SrSe3 (Aea2) by QSGW → minimum direct band gap (QSGW) 2.01 eV
CaAu2O4 (I41/a) by QSGW → minimum direct band gap (QSGW) 4.32 eV
CaHgO2 (R-3m) by QSGW → minimum direct band gap (QSGW) 6.31 eV
PdS (P42/mmc) by QSGW → minimum direct band gap (QSGW) 1.01 eV; vs measured: PdS (P42/m): band gap 1.6 eV (approximate, n-type)
orthorhombic PdS2 by QSGW → minimum direct band gap (QSGW) 1.89 eV
Zn3MoN4 (Pmn21) by QSGW → minimum direct band gap (QSGW) 4.11 eV
InAl2As3 (Cc) by QSGW → minimum direct band gap (QSGW) 2.49 eV
Zn2Al2S5 (P21) by QSGW → minimum direct band gap (QSGW) 5.44 eV
RhGeS (P21/c) by QSGW → minimum direct band gap (QSGW) 0.70 eV
AlS (R-3m) by QSGW → minimum direct band gap (QSGW) 4.29 eV